Calculated properties

Compound; Space group; Functional; Remark; Result
Ta3Mo; #123; HSEsol; -; N(E) within ~0.4 eV of E_F 0.909 states/eV per atom
Rb2Ag2SeTe; P-6m2; vdW-DF3-opt2; -; "elastic tensor component C44 13.69 GPa; Poisson's ratio (Voigt–Reuss–Hill average) 0.264; polycrystalline longitudinal sound velocity 3.080 km s⁻¹; v_t (polycrystal) 1.744 km s⁻¹; Debye temperature from elastic constants 182.7 K"
Li2BaTiO4; #121; DFT-PBEsol; without LO-TO splitting; maximum zone-center phonon frequency (no LO-TO splitting) 713 cm-1
Cs2Sn2O3; #166; GAM; -; heat of formation -1.3 eV/atom